With DD-RSH-CAM, we obtain for Zn replacing Al in Al4Sb3As in P-43m, #215 (an ordered alloy) a nearest-neighbour Zn–As distance, charge state 0 of 2.48 Å, a Zn off-site displacement, q = 0 of 0.12 Å, a nearest-neighbour Zn–As distance, charge state -1 of 2.52 Å and a Zn off-site displacement, q = -1 of 0.02 Å.